Relaxed structures from a DFT study of the reaction O-Sn(NMe2)3* + H2S → O-Sn(NMe2)2(SH)* + HNMe2 (co-reactant's ligand exchange; following O-H* + Sn(NMe2)4 → O-Sn(NMe2)3* + HNMe2; the grafted Sn is bonded to one O of the surface) on α-cristobalite SiO2(101) with 4.9 single silanols per nm²

They can include metastable forms, forms that only their symmetry keeps from distorting, and reference structures, such as a clean host or a free molecule. Many lattices were held, and may come from another functional. Learned potentials proposed many of the starting structures, and made any amorphous part.

A slab (6 C, 35 H, 3 N, 64 O, 1 S, 32 Si and 1 Sn atoms), relaxed in r2SCAN+rVV10 with the first 40 atoms held:
142
Lattice="12.8567 0 0 -2.0524 12.6918 0 0 0 27.5" pbc="T T F"
H 7.08 2.814 6
H 3.353 5.987 6
H -0.375 9.16 6
H 8.755 12.333 6
H 1.73 0.184 6.474
H 10.859 3.357 6.474
H 7.132 6.53 6.474
H 3.405 9.703 6.474
O 5.86 1.102 7.332
O 2.133 4.275 7.332
O 11.262 7.448 7.332
O 7.535 10.621 7.332
Si 6.589 2.542 7.355
Si 2.862 5.715 7.355
Si -0.866 8.888 7.355
Si 8.264 12.061 7.355
Si 2.254 0.294 7.843
O 9.266 0.518 7.774
Si 11.383 3.467 7.843
O 5.539 3.691 7.774
Si 7.656 6.64 7.843
O 1.812 6.864 7.774
Si 3.929 9.813 7.843
O 10.942 10.037 7.774
O 0 2.816 7.898
O 9.129 5.989 7.898
O 5.402 9.162 7.898
O 1.675 12.335 7.898
Si 5.232 0.017 8.345
O 2.383 1.84 8.29
Si 1.505 3.19 8.345
O 11.512 5.013 8.29
Si 10.634 6.363 8.345
O 7.785 8.186 8.29
Si 6.907 9.536 8.345
O 4.058 11.358 8.29
O 7.806 2.577 8.414
O 4.078 5.75 8.414
O 0.351 8.923 8.414
O 9.48 12.096 8.414
Si 9.108 1.717 8.85
Si 10.776 11.239 8.842
O 10.407 2.678 8.867
Si 5.378 4.889 8.854
O 6.68 5.847 8.867
Si 1.655 8.069 8.852
O 2.956 9.024 8.866
O -0.775 12.19 8.868
O 5.256 0.655 9.833
O 1.502 3.844 9.818
O 10.636 7.004 9.829
O 6.941 10.18 9.821
O 8.94 1.105 10.334
O 5.187 4.294 10.345
O 10.542 10.635 10.32
O 1.493 7.512 10.363
O 5.551 8.477 11.25
O 1.772 11.672 11.223
Si 4.621 0.392 11.295
O 0.141 2.159 11.3
Si 0.897 3.589 11.289
O 9.261 5.336 11.309
Si 10.022 6.762 11.301
Si 6.299 9.913 11.27
O 5.255 11.094 11.614
O 3.616 1.591 11.69
O -0.135 4.774 11.67
O 9.005 7.956 11.688
Si -1.752 10.836 11.818
Si 9.456 1.31 11.856
Si 5.717 4.481 11.867
Si 1.999 7.722 11.887
O -0.295 10.154 11.965
O 10.925 0.677 12.087
O 7.19 3.855 12.06
O 3.466 7.1 12.134
O 9.59 2.878 12.205
O 5.84 6.047 12.235
O -1.584 12.395 12.189
O 2.109 3.649 12.348
O 2.1 9.282 12.311
Si 1.208 10.635 12.332
O 5.79 0.359 12.418
Si 12.467 1.065 12.376
Si 8.726 4.232 12.375
O 11.228 6.805 12.381
Si 5.026 7.43 12.374
O 7.469 9.954 12.382
O 8.398 0.551 12.814
Si 3.384 2.761 12.795
Si -0.315 5.937 12.774
O 0.954 6.942 12.845
Si 8.791 9.128 12.792
O 10.091 10.094 12.84
Si 5.092 12.224 12.765
O 4.698 3.71 12.86
O 1.256 11.37 13.756
O -0.217 1.619 13.89
O 8.872 4.796 13.891
O 5.245 8.065 13.858
H 0.668 1.924 14.14
O 2.949 2.182 14.236
H 9.77 4.816 14.243
O -0.561 5.238 14.222
H 6.162 8.164 14.153
H -1.185 8.41 14.242
O 4.985 11.568 14.242
O 8.463 8.541 14.269
H 4.417 10.794 14.421
H 3.501 1.555 14.783
H 9.218 8.333 14.843
H -1.139 11.871 14.837
H 1.876 8.546 14.929
H -0.523 5.859 14.965
H 6.193 0.635 15.362
H 3.448 7.94 15.456
S 11.536 8.143 15.552
Sn 1.712 11.402 15.649
C 2.627 8.614 15.72
N 3.155 9.978 15.818
H 5.61 2.213 15.927
H -0.648 9.347 15.903
C -1.275 11.656 15.899
H 10.664 11.063 16.005
N 4.203 0.67 16.077
C 5.593 1.133 16.121
N -0.137 10.886 16.416
H -1.424 12.606 16.429
H 2.17 8.266 16.659
H 4.984 9.437 16.663
C 4.142 10.103 16.888
H 4.533 11.122 16.932
H 2.385 0.923 17.128
H 6.057 0.959 17.103
H 3.443 2.333 17.093
C 3.428 1.241 17.181
H 3.75 9.823 17.879
C -0.23 10.663 17.854
H -1.119 10.054 18.072
H 3.832 0.974 18.169
H 0.645 10.114 18.215
H -0.322 11.595 18.429

A slab (6 C, 35 H, 3 N, 64 O, 1 S, 32 Si and 1 Sn atoms), relaxed in r2SCAN+rVV10 with the first 40 atoms held:
142
Lattice="12.8567 0 0 -2.0524 12.6918 0 0 0 27.5" pbc="T T F"
H 7.08 2.814 6
H 3.353 5.987 6
H -0.375 9.16 6
H 8.755 12.333 6
H 1.73 0.184 6.474
H 10.859 3.357 6.474
H 7.132 6.53 6.474
H 3.405 9.703 6.474
O 5.86 1.102 7.332
O 2.133 4.275 7.332
O 11.262 7.448 7.332
O 7.535 10.621 7.332
Si 6.589 2.542 7.355
Si 2.862 5.715 7.355
Si -0.866 8.888 7.355
Si 8.264 12.061 7.355
Si 2.254 0.294 7.843
O 9.266 0.518 7.774
Si 11.383 3.467 7.843
O 5.539 3.691 7.774
Si 7.656 6.64 7.843
O 1.812 6.864 7.774
Si 3.929 9.813 7.843
O 10.942 10.037 7.774
O 0 2.816 7.898
O 9.129 5.989 7.898
O 5.402 9.162 7.898
O 1.675 12.335 7.898
Si 5.232 0.017 8.345
O 2.383 1.84 8.29
Si 1.505 3.19 8.345
O 11.512 5.013 8.29
Si 10.634 6.363 8.345
O 7.785 8.186 8.29
Si 6.907 9.536 8.345
O 4.058 11.358 8.29
O 7.806 2.577 8.414
O 4.078 5.75 8.414
O 0.351 8.923 8.414
O 9.48 12.096 8.414
Si 1.654 8.066 8.849
Si 10.781 11.24 8.842
Si 9.105 1.716 8.855
O 10.407 2.673 8.869
Si 5.378 4.89 8.853
O 6.681 5.847 8.869
O 2.954 9.026 8.866
O -0.774 12.196 8.866
O 5.254 0.706 9.805
O 1.479 3.829 9.834
O 10.619 6.998 9.824
O 6.965 10.173 9.829
O 8.914 1.107 10.344
O 5.184 4.3 10.347
O 1.503 7.476 10.346
O 10.584 10.639 10.323
O 1.815 11.648 11.125
Si 4.609 0.391 11.245
O 5.625 8.4 11.207
O 0.127 2.164 11.34
Si 0.901 3.587 11.325
Si 10.06 6.749 11.317
Si 6.357 9.841 11.279
O 9.349 5.292 11.372
O 3.59 1.544 11.705
O 9.013 7.916 11.71
O 5.266 10.982 11.654
O -0.104 4.765 11.777
Si -1.715 10.842 11.826
Si 9.45 1.263 11.867
Si 5.74 4.445 11.862
Si 2.038 7.688 11.86
O 7.218 3.821 12.011
O -0.243 10.191 11.985
O 10.919 0.624 12.054
O 3.513 7.072 12.09
O 2.168 9.26 12.224
O -1.566 12.403 12.206
O 5.822 0.373 12.325
O 9.572 2.814 12.277
O 5.867 5.997 12.289
O 11.302 6.862 12.332
Si 1.29 10.615 12.263
Si 12.447 1.048 12.388
O 2.131 3.61 12.37
Si 8.741 4.197 12.405
Si 5.067 7.391 12.351
O 7.493 9.889 12.422
Si 5.06 12.182 12.704
O 8.406 0.446 12.824
Si 3.401 2.721 12.813
O 4.738 3.641 12.847
Si -0.291 5.981 12.837
Si 8.85 9.087 12.829
O 10.116 10.093 12.814
O 1.022 6.935 12.851
O 1.482 11.361 13.673
O 5.294 8.095 13.811
O 12.539 1.583 13.916
O 8.785 4.748 13.928
H 0.51 1.991 14.199
H 6.2 8.052 14.152
H -1.049 8.64 14.241
O 4.644 11.51 14.171
O 3.015 2.146 14.271
H 9.652 4.973 14.289
O -0.603 5.417 14.319
O 8.611 8.511 14.318
H 4.788 10.548 14.253
H 6.05 1.371 14.395
H 3.608 1.562 14.807
H -0.752 6.175 14.939
H 9.434 8.392 14.856
H -0.596 12.114 14.861
H 1.806 8.477 15.042
Sn 2.421 11.378 15.374
C 5.934 1.395 15.477
H 3.292 7.615 15.453
S -1.216 8.347 15.54
H 5.796 2.446 15.758
C 2.622 8.424 15.768
N 3.389 9.663 15.807
H 0.088 10.036 15.835
N 4.724 0.667 15.889
H 6.854 1.03 15.95
C -0.615 11.937 15.935
H -1.594 11.538 16.213
N 0.431 10.943 16.287
H 1.62 0.186 16.459
H 5.136 8.837 16.592
H 2.181 8.153 16.739
C 4.44 9.657 16.812
H 5.009 10.592 16.786
C 4.434 0.952 17.298
H 4.272 2.03 17.408
H 3.521 0.449 17.617
C 0.414 10.61 17.726
H 4.065 9.506 17.837
H 5.25 0.664 17.976
H 1.254 9.954 17.961
H -0.516 10.081 17.954
H 0.475 11.514 18.333

A slab (6 C, 35 H, 3 N, 64 O, 1 S, 32 Si and 1 Sn atoms), relaxed in r2SCAN+rVV10 with the first 40 atoms held:
142
Lattice="12.8567 0 0 -2.0524 12.6918 0 0 0 27.5" pbc="T T F"
H 7.08 2.814 6
H 3.353 5.987 6
H -0.375 9.16 6
H 8.755 12.333 6
H 1.73 0.184 6.474
H 10.859 3.357 6.474
H 7.132 6.53 6.474
H 3.405 9.703 6.474
O 5.86 1.102 7.332
O 2.133 4.275 7.332
O 11.262 7.448 7.332
O 7.535 10.621 7.332
Si 6.589 2.542 7.355
Si 2.862 5.715 7.355
Si -0.866 8.888 7.355
Si 8.264 12.061 7.355
Si 2.254 0.294 7.843
O 9.266 0.518 7.774
Si 11.383 3.467 7.843
O 5.539 3.691 7.774
Si 7.656 6.64 7.843
O 1.812 6.864 7.774
Si 3.929 9.813 7.843
O 10.942 10.037 7.774
O 0 2.816 7.898
O 9.129 5.989 7.898
O 5.402 9.162 7.898
O 1.675 12.335 7.898
Si 5.232 0.017 8.345
O 2.383 1.84 8.29
Si 1.505 3.19 8.345
O 11.512 5.013 8.29
Si 10.634 6.363 8.345
O 7.785 8.186 8.29
Si 6.907 9.536 8.345
O 4.058 11.358 8.29
O 7.806 2.577 8.414
O 4.078 5.75 8.414
O 0.351 8.923 8.414
O 9.48 12.096 8.414
Si 1.654 8.066 8.849
Si 10.78 11.24 8.842
Si 9.105 1.716 8.857
O 10.407 2.673 8.869
Si 5.377 4.89 8.853
O 6.681 5.846 8.869
O 2.954 9.025 8.865
O -0.774 12.195 8.866
O 5.257 0.701 9.807
O 1.481 3.829 9.834
O 10.623 7.001 9.823
O 6.964 10.173 9.829
O 8.922 1.111 10.349
O 5.176 4.301 10.345
O 1.499 7.477 10.346
O 10.58 10.635 10.32
O 1.821 11.642 11.13
Si 4.613 0.386 11.248
O 5.623 8.398 11.207
O 0.13 2.157 11.333
Si 0.902 3.581 11.323
Si 10.061 6.743 11.314
Si 6.356 9.839 11.279
O 9.352 5.285 11.354
O 3.591 1.539 11.702
O 9.013 7.908 11.713
O 5.267 10.981 11.657
O -0.104 4.757 11.775
Si -1.715 10.835 11.821
Si 9.45 1.267 11.876
Si 5.737 4.443 11.859
Si 2.036 7.683 11.86
O 7.216 3.819 11.993
O -0.243 10.182 11.974
O 10.921 0.632 12.07
O 3.51 7.065 12.082
O 2.167 9.254 12.231
O -1.566 12.395 12.2
O 5.823 0.372 12.331
O 9.567 2.818 12.291
O 5.865 5.994 12.288
O 11.299 6.849 12.336
Si 5.063 7.388 12.349
Si 1.288 10.607 12.262
Si 12.455 1.046 12.388
O 2.131 3.602 12.371
Si 8.735 4.203 12.395
O 7.495 9.884 12.42
Si 5.06 12.177 12.71
O 8.405 0.443 12.827
Si 3.404 2.716 12.811
O 4.74 3.636 12.846
Si -0.291 5.97 12.837
O 1.021 6.927 12.85
Si 8.85 9.081 12.829
O 10.119 10.085 12.812
O 1.467 11.352 13.676
O 5.283 8.091 13.811
O 12.575 1.58 13.914
O 8.761 4.782 13.908
H 0.564 1.961 14.186
H 6.185 8.037 14.16
H -1.046 8.619 14.247
O 4.642 11.502 14.173
O 3.021 2.137 14.269
H 9.62 5.019 14.28
O -0.596 5.4 14.318
O 8.613 8.511 14.32
H 4.784 10.541 14.254
H 6.121 1.326 14.462
H 3.624 1.55 14.796
H -0.624 12.09 14.838
H -0.744 6.152 14.943
H 9.435 8.389 14.857
H 1.833 8.434 15.075
Sn 2.384 11.364 15.386
C 5.957 1.34 15.538
H 3.331 7.614 15.527
S -1.216 8.327 15.546
H 5.848 2.391 15.829
C 2.639 8.415 15.813
N 3.38 9.67 15.833
H 0.055 10.016 15.843
N 4.705 0.653 15.886
C -0.663 11.913 15.912
H 6.837 0.93 16.047
H -1.641 11.498 16.17
N 0.39 10.933 16.286
H 1.545 0.165 16.439
H 5.143 8.899 16.64
H 2.19 8.158 16.784
C 4.426 9.706 16.843
H 4.973 10.653 16.803
C 4.336 0.973 17.269
H 4.174 2.055 17.343
H 3.404 0.483 17.548
C 0.36 10.619 17.73
H 4.05 9.563 17.869
H 5.112 0.698 17.999
H 1.194 9.96 17.98
H -0.576 10.099 17.956
H 0.422 11.529 18.326

A slab (6 C, 35 H, 3 N, 64 O, 1 S, 32 Si and 1 Sn atoms), relaxed in r2SCAN+rVV10 with the first 40 atoms held:
142
Lattice="12.8567 0 0 -2.0524 12.6918 0 0 0 27.5" pbc="T T F"
H 7.08 2.814 6
H 3.353 5.987 6
H -0.375 9.16 6
H 8.755 12.333 6
H 1.73 0.184 6.474
H 10.859 3.357 6.474
H 7.132 6.53 6.474
H 3.405 9.703 6.474
O 5.86 1.102 7.332
O 2.133 4.275 7.332
O 11.262 7.448 7.332
O 7.535 10.621 7.332
Si 6.589 2.542 7.355
Si 2.862 5.715 7.355
Si -0.866 8.888 7.355
Si 8.264 12.061 7.355
Si 2.254 0.294 7.843
O 9.266 0.518 7.774
Si 11.383 3.467 7.843
O 5.539 3.691 7.774
Si 7.656 6.64 7.843
O 1.812 6.864 7.774
Si 3.929 9.813 7.843
O 10.942 10.037 7.774
O 0 2.816 7.898
O 9.129 5.989 7.898
O 5.402 9.162 7.898
O 1.675 12.335 7.898
Si 5.232 0.017 8.345
O 2.383 1.84 8.29
Si 1.505 3.19 8.345
O 11.512 5.013 8.29
Si 10.634 6.363 8.345
O 7.785 8.186 8.29
Si 6.907 9.536 8.345
O 4.058 11.358 8.29
O 7.806 2.577 8.414
O 4.078 5.75 8.414
O 0.351 8.923 8.414
O 9.48 12.096 8.414
Si 9.106 1.721 8.846
Si 1.654 8.068 8.849
Si 10.777 11.238 8.849
O 10.409 2.676 8.867
Si 5.374 4.885 8.858
O 6.679 5.843 8.868
O 2.956 9.022 8.866
O -0.774 12.19 8.868
O 5.253 0.631 9.847
O 1.495 3.891 9.794
O 10.683 6.989 9.83
O 6.937 10.172 9.831
O 8.908 1.139 10.334
O 5.171 4.264 10.34
O 1.477 7.501 10.35
O 10.558 10.653 10.342
O 0.21 2.099 11.179
O 9.236 5.292 11.224
O 5.597 8.435 11.246
Si 4.653 0.336 11.321
Si 0.903 3.565 11.252
Si 10.036 6.7 11.273
Si 6.326 9.883 11.295
O 1.815 11.611 11.252
O 9.026 7.905 11.635
O 3.62 1.508 11.738
O -0.179 4.681 11.702
O 5.293 11.047 11.704
Si 9.45 1.318 11.847
Si 5.688 4.427 11.869
Si 2 7.676 11.872
Si -1.752 10.827 11.852
O 10.933 0.699 11.997
O -0.289 10.167 12.014
O 7.174 3.817 12.055
O 3.473 7.053 12.07
O 5.829 5.991 12.232
Si 12.464 1.092 12.3
O 9.58 2.88 12.257
O 2.127 3.632 12.29
Si 8.705 4.232 12.336
Si 5.026 7.385 12.345
O 2.09 9.22 12.331
O -1.621 12.385 12.266
O 5.829 0.314 12.435
O 11.195 6.699 12.401
O 7.516 9.906 12.395
Si 1.237 10.595 12.375
O 8.44 0.529 12.814
Si 3.35 2.702 12.801
Si -0.318 5.876 12.783
O 0.96 6.858 12.801
Si 8.824 9.041 12.768
Si 5.129 12.199 12.842
O 4.682 3.638 12.868
O 10.101 10.039 12.861
O -0.272 1.806 13.753
O 8.872 4.928 13.81
O 5.215 7.995 13.834
O 1.338 11.33 13.797
H 0.609 2.125 14.005
H 6.103 8.265 14.098
O 2.78 2.169 14.215
H 9.728 4.78 14.231
O 8.54 8.332 14.211
O -0.528 5.26 14.276
H 8.717 7.384 14.254
O 5.113 11.606 14.332
H -0.125 8.842 14.613
H -1.148 12.574 14.622
H 5.315 0.624 14.737
H 3.087 1.399 14.778
H 4.37 11.288 14.892
H -0.067 5.728 14.98
H 3.505 8.784 15.233
H 10.242 12.327 15.594
C -1.53 12.466 15.633
C 5.025 0.972 15.727
H 4.962 2.068 15.685
S 0.606 8.638 15.725
H -1.133 10.474 15.723
Sn 1.416 11.052 15.748
N 3.702 0.439 16.082
H 0.746 0.681 16.194
C 3.795 9.194 16.196
H 4.891 9.167 16.246
N 3.356 10.576 16.337
N -0.872 11.307 16.255
H 5.821 0.716 16.437
H 3.406 8.541 16.993
H 3.055 2.128 17.146
C 3.247 1.059 17.319
C -1.315 11.046 17.635
C 3.778 11.095 17.634
H 4.865 11.253 17.635
H 2.317 0.611 17.672
H 10.456 10.906 17.665
H 3.301 12.049 17.859
H -0.83 10.139 18
H 3.983 0.991 18.137
H -1.054 11.888 18.275
H 3.546 10.396 18.453

A slab (6 C, 35 H, 3 N, 64 O, 1 S, 32 Si and 1 Sn atoms), relaxed in r2SCAN+rVV10 with the first 40 atoms held:
142
Lattice="12.8567 0 0 -2.0524 12.6918 0 0 0 27.5" pbc="T T F"
H 7.08 2.814 6
H 3.353 5.987 6
H -0.375 9.16 6
H 8.755 12.333 6
H 1.73 0.184 6.474
H 10.859 3.357 6.474
H 7.132 6.53 6.474
H 3.405 9.703 6.474
O 5.86 1.102 7.332
O 2.133 4.275 7.332
O 11.262 7.448 7.332
O 7.535 10.621 7.332
Si 6.589 2.542 7.355
Si 2.862 5.715 7.355
Si -0.866 8.888 7.355
Si 8.264 12.061 7.355
Si 2.254 0.295 7.843
O 9.267 0.518 7.773
Si 11.383 3.467 7.843
O 5.539 3.691 7.773
Si 7.656 6.64 7.843
O 1.812 6.864 7.773
Si 3.929 9.813 7.843
O 10.941 10.037 7.773
O 0 2.816 7.898
O 9.129 5.989 7.898
O 5.402 9.162 7.898
O 1.675 12.335 7.898
Si 5.232 0.017 8.345
O 2.383 1.84 8.29
Si 1.505 3.19 8.345
O 11.512 5.013 8.29
Si 10.634 6.363 8.345
O 7.785 8.186 8.29
Si 6.907 9.536 8.345
O 4.058 11.358 8.29
O 7.806 2.577 8.414
O 4.078 5.75 8.414
O 0.351 8.923 8.414
O 9.481 12.096 8.414
Si 10.775 11.238 8.844
Si 9.108 1.72 8.856
O 10.409 2.678 8.865
Si 5.373 4.89 8.85
O 6.681 5.841 8.868
Si 1.654 8.068 8.851
O 2.956 9.022 8.866
O -0.774 12.188 8.868
O 5.263 0.656 9.832
O 1.51 3.849 9.813
O 10.678 6.981 9.835
O 6.948 10.157 9.834
O 5.127 4.303 10.336
O 10.525 10.646 10.324
O 8.946 1.158 10.363
O 1.486 7.501 10.356
O 5.563 8.429 11.244
O 1.792 11.638 11.189
Si 4.63 0.361 11.29
O 0.162 2.126 11.261
Si 0.906 3.566 11.276
O 9.247 5.301 11.268
Si 10.04 6.713 11.288
Si 6.314 9.865 11.285
O 9.018 7.914 11.635
O 5.276 11.044 11.645
O 3.612 1.547 11.697
O -0.138 4.739 11.666
Si 5.683 4.449 11.848
Si 11.095 10.817 11.824
Si 9.438 1.331 11.9
O 7.16 3.81 11.946
Si 1.99 7.704 11.881
O -0.297 10.153 11.925
O 10.922 0.73 12.12
O 3.456 7.07 12.117
O -1.617 12.373 12.233
O 9.532 2.886 12.343
O 2.114 3.621 12.336
O 5.829 6.005 12.267
O 2.092 9.261 12.306
Si 1.206 10.619 12.307
O 5.8 0.32 12.41
Si 12.477 1.073 12.376
Si 8.662 4.243 12.354
O 11.203 6.724 12.413
Si 5.013 7.397 12.371
O 7.476 9.863 12.412
O 8.4 0.512 12.827
Si 3.375 2.718 12.797
Si -0.305 5.902 12.779
O 0.941 6.925 12.836
Si 8.821 9.047 12.778
O 10.093 10.045 12.838
Si 5.092 12.184 12.786
O 4.695 3.663 12.859
O 1.253 11.379 13.716
O -0.155 1.703 13.86
O 8.78 4.869 13.851
O 5.209 8.043 13.853
H 8.492 5.78 13.986
H 0.77 1.867 14.111
H 6.113 8.242 14.131
O 2.915 2.145 14.231
O 8.549 8.339 14.217
O -0.42 5.287 14.282
O 4.978 11.543 14.265
H 11.922 4.478 14.383
H 4.362 10.807 14.472
H 3.438 1.499 14.798
H 9.315 8.214 14.817
H -1.238 11.653 14.779
H 1.882 8.515 14.878
H 6.093 0.594 15.416
H 11.665 6.858 15.47
H 3.434 7.923 15.472
Sn 1.619 11.342 15.631
C 2.602 8.596 15.697
N 3.117 9.968 15.798
C -1.366 11.435 15.841
H -0.954 8.782 15.926
H 10.607 10.789 15.942
H 5.498 2.163 15.994
N 4.084 0.617 16.078
C 5.472 1.08 16.168
S 11.028 7.782 16.22
N -0.19 10.75 16.373
H -1.592 12.379 16.362
H 2.112 8.256 16.622
H 4.912 9.439 16.724
C 4.059 10.102 16.909
H 4.442 11.124 16.965
H 2.233 0.837 17.075
H 3.279 2.259 17.103
H 5.91 0.89 17.159
C 3.271 1.164 17.168
C -0.27 10.559 17.815
H 3.628 9.824 17.883
H -1.136 9.93 18.059
H 3.644 0.881 18.163
H 0.621 10.04 18.184
H -0.382 11.501 18.375

A slab (6 C, 35 H, 3 N, 64 O, 1 S, 32 Si and 1 Sn atoms), relaxed in r2SCAN+rVV10 with the first 40 atoms held:
142
Lattice="12.8567 0 0 -2.0524 12.6918 0 0 0 27.5" pbc="T T F"
H 7.08 2.814 6
H 3.353 5.987 6
H -0.375 9.16 6
H 8.755 12.333 6
H 1.73 0.184 6.474
H 10.859 3.357 6.474
H 7.132 6.53 6.474
H 3.405 9.703 6.474
O 5.86 1.102 7.332
O 2.133 4.275 7.332
O 11.262 7.448 7.332
O 7.535 10.621 7.332
Si 6.589 2.542 7.355
Si 2.862 5.715 7.355
Si -0.866 8.888 7.355
Si 8.264 12.061 7.355
Si 2.254 0.295 7.843
O 9.267 0.518 7.773
Si 11.383 3.467 7.843
O 5.539 3.691 7.773
Si 7.656 6.64 7.843
O 1.812 6.864 7.773
Si 3.929 9.813 7.843
O 10.941 10.037 7.773
O 0 2.816 7.898
O 9.129 5.989 7.898
O 5.402 9.162 7.898
O 1.675 12.335 7.898
Si 5.232 0.017 8.345
O 2.383 1.84 8.29
Si 1.505 3.19 8.345
O 11.512 5.013 8.29
Si 10.634 6.363 8.345
O 7.785 8.186 8.29
Si 6.907 9.536 8.345
O 4.058 11.358 8.29
O 7.806 2.577 8.414
O 4.078 5.75 8.414
O 0.351 8.923 8.414
O 9.481 12.096 8.414
Si 9.101 1.72 8.845
Si 5.38 4.89 8.85
Si 10.775 11.24 8.849
O 10.41 2.669 8.868
O 6.681 5.849 8.865
Si 1.652 8.065 8.856
O 2.955 9.021 8.866
O -0.773 12.188 8.869
O 5.247 0.645 9.84
O 1.537 3.814 9.828
O 10.696 7.006 9.822
O 6.937 10.177 9.826
O 8.858 1.145 10.332
O 5.206 4.287 10.337
O 10.525 10.678 10.345
O 1.48 7.488 10.359
O 9.318 5.261 11.202
O 5.525 8.474 11.224
O 1.786 11.651 11.24
Si 4.629 0.375 11.312
O 0.196 2.115 11.323
Si 0.948 3.55 11.302
Si 10.054 6.702 11.262
Si 6.294 9.898 11.275
O -0.105 4.734 11.637
O 8.994 7.869 11.614
O 3.626 1.569 11.729
O 5.271 11.079 11.659
Si 9.428 1.301 11.834
O 10.899 0.645 11.92
Si 5.732 4.491 11.855
Si 1.971 7.683 11.892
Si 11.066 10.827 11.86
O -0.32 10.18 11.964
O 7.217 3.887 12.063
O 3.449 7.08 12.133
O 5.848 6.061 12.211
O 9.585 2.853 12.267
Si 8.76 4.239 12.337
O 2.05 9.241 12.309
Si 1.195 10.619 12.343
O 5.811 0.351 12.422
Si 12.4 1.066 12.366
O 2.139 3.631 12.38
O 11.208 6.738 12.397
Si 5.008 7.429 12.355
O 7.478 9.892 12.383
O -1.683 12.362 12.353
Si 8.779 9.006 12.742
O 8.427 0.52 12.834
Si 3.424 2.746 12.837
O 4.727 3.718 12.843
Si -0.329 5.871 12.764
O 10.058 9.999 12.838
Si 5.094 12.212 12.809
O 0.937 6.878 12.851
O 12.431 1.798 13.817
O 8.965 4.949 13.798
O 5.244 8.069 13.832
O 1.271 11.332 13.769
H 9.873 4.921 14.135
H 6.163 8.221 14.095
O -0.671 5.165 14.195
O 8.458 8.297 14.177
O 3.092 2.233 14.312
H -0.308 4.279 14.328
H 8.7 7.364 14.254
O 5.019 11.595 14.296
H 12.03 1.271 14.531
H -0.694 9.606 14.578
H 4.384 10.885 14.572
H 9.506 11.307 14.705
H 3.483 1.468 14.805
H 2.125 8.508 14.828
H 7.745 12.136 14.772
H 3.655 7.978 15.525
S 8.842 12.113 15.552
H 5.991 0.526 15.725
C 2.791 8.628 15.686
C -0.837 9.485 15.655
Sn 1.583 11.245 15.696
H 10.938 9.495 15.845
N 3.248 10.023 15.791
H -0.459 8.491 15.945
N 3.933 0.503 16.205
H 5.312 2.077 16.247
C 5.294 0.994 16.425
N -0.205 10.577 16.389
H 2.259 8.289 16.59
H 5.01 9.54 16.808
C 4.131 10.181 16.95
H 1.976 0.703 16.963
H 2.954 2.176 16.995
H 4.484 11.211 17.026
C 2.981 1.091 17.148
H 5.647 0.816 17.451
C -0.353 10.414 17.826
H 3.66 9.89 17.902
H -1.42 10.434 18.089
H 3.251 0.9 18.197
H 0.058 9.463 18.204
H 0.133 11.233 18.365
